r2SCAN+rVV10 run on 1L-CF/1L-SiH finished: binding energy = 8.33 meV/Å², spacing = 2.36 Å, interface dipole = -0.0212 eV
r2SCAN+rVV10 run on 1L-BiTeI/1L-ZrSSe finished: binding energy = 11.8 meV/Å², spacing = 3.55 Å, interface dipole = -0.0969 eV